First-principles data

compound  space group  case  method  result
FeNi3Al4  P4/mmm  +1.2% biaxial strain in the (100) plane  HSE06  density of states within about 0.2 eV of the Fermi level 0.252 states/eV per atom; energy relative to the unstrained cell 3.050 meV/atom; mean in-plane stress, positive in tension 3.289 GPa
rhombohedral CuGeSbTe  No. 160  -  SevenNet-0 (machine-learned potential)  elastic constant C44 6.52 GPa; Poisson's ratio (Hill average) 0.415; longitudinal speed of sound in a polycrystal 3.219 km/s; transverse speed of sound in a polycrystal 1.228 km/s; elastic Debye temperature 136.3 K